Simulation summary

Task: estimate the DFT-PBEsol result for Cs2NaMnH6 [P-3m1] (-3% biaxial strain in the (0001) plane) (remark: doubtful: the gap is so narrow that the bands may be crossed or inverted).
Answer: calculated bandgap energy 0.1 eV

Task: estimate the DFT-PBEsol result for Al$_2$Mg$_3$SiO$_8$ [Cm].
Answer: calculated bandgap energy 3.5 eV

Task: estimate the DFT-r2SCAN result for tetragonal chromium monoboride [I4$_1$/amd] (at 5 GPa).
Answer: calculated bandgap energy 0.0 eV
In experiments on CrB (orthorhombic, Bf type, Cmcm) at ambient pressure, the band gap is 0 eV (metallic, no gap).

Q: What does DFT (LDA) give for scandium tantalate [Cmmm] (+2% uniaxial strain along [010], other dimensions held)?
A: The calculated bandgap energy is 2.5 eV.